HSE06 run on interstitial-type H defect near the boundary of non-crystalline La2O3 on non-crystalline SiO2, 1.6 Å from interface 2 in a-La2O3, coordinated by 1 La and 1 O in the +1 charge state and by 3 La in the -1 charge state (remark: one site in one model; a metastable level; the H stays a proton, with its electrons on the stack's own atoms; this method missed its lab check) finished: Et − Ev (+1/0), a-La2O3 = 4.17 eV, conduction band minimum of amorphous La2O3 minus the (+1/0) charge transition level = 0.55 eV, Et − Ev (+1/0), a-SiO2 = 6.31 eV, conduction band minimum of amorphous SiO2 minus the (+1/0) charge transition level = 1.16 eV, Et − Ev (0/-1), a-La2O3 = 2.27 eV, conduction band minimum of amorphous La2O3 minus the (0/-1) charge transition level = 2.46 eV